DFT results

- triclinic Al1 Co1 O8 W2 (P-1): r2SCAN+U 44 component of the elastic stiffness tensor in Voigt notation 66.7 GPa, 55 component of the elastic stiffness tensor in Voigt notation 99.8 GPa, 66 component of the elastic stiffness tensor in Voigt notation 84.6 GPa, 14 component of the elastic stiffness tensor in Voigt notation -3.2 GPa, 15 component of the elastic stiffness tensor in Voigt notation -1.4 GPa, 16 component of the elastic stiffness tensor in Voigt notation -25.1 GPa
- double perovskite NaLaFeWO6: r2SCAN+U per-atom electron population of the occupied La(5d) states 1.1, band center ε_5d − E_VBM of occupied La states -4.44 eV, per-atom electron population of the occupied La(4f) states 0.2, band center ε_4f − E_VBM of occupied La states -3.37 eV, per-atom electron population of the occupied Fe(3d) states 6.1, band center ε_3d − E_VBM of occupied Fe states -3.51 eV
- ScPd6Sb (P4/mmm): r2SCAN meta-GGA dNN(Pd–Pd) 2.78 Å, closest Pd–Sb contact distance 2.81 Å, closest Sc–Pd contact distance 2.81 Å
- orthorhombic Ni2 Zn1 (Pnma): r2SCAN meta-GGA plasma frequency 3.99 eV, vF,rms 3.64 ×10⁵ m/s, interconnect figure of merit ρλ 13.0 ×10⁻¹⁶ Ω m², plasma frequency along the direction where it is lowest 3.53 eV, maximum plasma energy ħω_p 4.35 eV, figure of merit ρλ along the optimal transport axis 12.0 ×10⁻¹⁶ Ω m²
- monoclinic C14H12FNO2 (Pc): r2SCAN+rVV10 CBM effective mass 40.00 m₀
- orthorhombic Au2 Cu8 Pt1 (Immm): r2SCAN meta-GGA theoretical band gap with SOC 0.00 eV
- triclinic Bi1 In1 O8 Ta2 (P-1): r2SCAN meta-GGA energy above hull (E_hull) 29 meV/atom, E_coh 6.11 eV/atom, crystallographic density Dx 8.83 g/cm³, spin-orbit-corrected formation energy per atom -2.453 eV/atom
- tetragonal As1 Ni6 Si1 (P4/mmm): r2SCAN meta-GGA (remark: metallic, and in good metals electrons carry most of the heat) bulk/shear modulus ratio 2.32, longitudinal elastic wave velocity (vl) 6.30 km s⁻¹, speed of sound (transverse waves) 3.30 km s⁻¹, average speed of sound 3.69 km s⁻¹, Debye temp. 497 K, κ_min 1.5 W/(m·K)